Calculated properties

[r²SCANh] LaAlO3 (C2/c): net magnetization = 0.00 Bohr magnetons per atom
[r²SCAN+U] Cu4GeO6 (#21): net magnetization = 0.00 Bohr magnetons per atom
[r²SCAN+U] nickel iridium oxide (NiIr2O5) (#8): net magnetization = 0.04 Bohr magnetons per atom
[r²SCAN+rVV10] ScMoSbO6 (#61): net magnetization = 0.00 Bohr magnetons per atom